Calculated properties

Cl-terminated α-cristobalite SiO2(101) (4.9 Cl/nm²), reaction BuSH → SBu* + H* (by S-H scission, opening one of the surface's Si-O bonds; BuSH = butanethiol), 1.63 nm² cell / r2SCAN+rVV10 (remark: this method missed its lab check on barriers; a lower path may exist) / E_TS − E_IS, with the adsorbed state as initial state (IS): 2.06 eV / ΔE_TS (vs. separated reactants): 1.65 eV
InGaZnO4 [P2/m], Mn on Ga's site, Ga and Zn ordered in rows, charge +2, spin 1, about Cs symmetry, nucleus: O with 1 Mn at 1.73 Å, 1 Ga at 2.04 Å and 1 Zn at 2.14 Å, 1.73 Å from the atom with the most spin, mean of 2 alike / DD-PBE0 on HSE06 geometries / isotropic part of the ¹⁷O hyperfine tensor: -4.30 MHz / anisotropic part b of the ¹⁷O hyperfine interaction (A∥ = a_iso + 2b): -10.2 MHz / ¹⁷O quadrupole coupling constant: 7.27 MHz / net spin within the atom's Voronoi cell: -0.001 electrons
CH2NH2* dissociation to CHNH2* + H* at the (10-15) surface of ruthenium / harmonic transition-state theory on rev-vdW-DF2 (remark: this method missed its lab check on barriers) / 200 °C forward rate constant, log10(k/s⁻¹): 7.4 / 300 °C forward rate constant, log10(k/s⁻¹): 8.4 / 400 °C forward rate constant, log10(k/s⁻¹): 9.1 / lg(k_rev/s⁻¹) at 300 °C, site-normalised, unit coverages: 7.3
bare Mo(110), reaction MoO2(acac)2 → C10H13MoO6* + H* (by C-H scission; MoO2(acac)2 = bis(acetylacetonato)dioxomolybdenum) at a full inhibitor layer of acetylacetone (enol) (bound by Hacac → C5H7O2* + ½ H2; 3.3 per nm²), 1.54 nm² cell, gas at 10 Pa / transition-state theory on rev-vdW-DF2//r2SCAN+rVV10 (remark: not checked against measurements; an unconfirmed saddle; with estimated vibrations) / decadic logarithm of the rate coefficient in s⁻¹ for reaction out of the adsorbed state at 250 °C: -9.7
BF3-adsorbed hydroxylated m-HfO2 (-111) surface, 2.3 bridging and 2.3 terminal OH groups/nm², coverage 0.76 per nm², intact / r2SCAN+rVV10 / Q_Bader(adsorbate), net: -0.02 e / vacuum level shift upon adsorption: 0.45 eV
clean Si(100)-p(2×2) surface with asymmetric dimers, I atom (in H2ISi; bonded to Si, and to Si of the surface) of reacted SiH2I2 (split into H2ISi (on Si) and I (on Si)), coverage 0.85 per nm² / r2SCAN ΔSCF on r2SCAN+rVV10 geometries (remark: its lab check passed, but had no case like this; other products may be lower) / E_B(I 3d5/2) (adsorbate-free surface E_vac = 0, calibrated to one experimental line): 625.83 eV